DFT results

When Zr3Pd2Zn4 in Cccm is calculated with DFT (r2SCAN), the mean Bader basin volume (Zr) is 15.0 Å³, the mean Bader basin volume (Pd) is 20.4 Å³ and the mean Bader basin volume (Zn) is 16.0 Å³.